Within r2SCAN+rVV10, a single adatom of W on Ta(110) with one quarter of its top-layer sites taken by Pb (remark: the added element's arrangement is assumed) is found to have a distance to the closest Ta atom at the transition state for the easiest surface hop of 2.34 Å, a transition-state height above the clean surface's topmost atom, for the lowest-barrier hop of 0.95 Å, a QTAIM (Bader) charge at the saddle point of the lowest-barrier hop of -0.32 e and a magnitude of the adatom's Hirshfeld magnetic moment (spin only) at the easiest hop's transition state of 0.00 μ_B.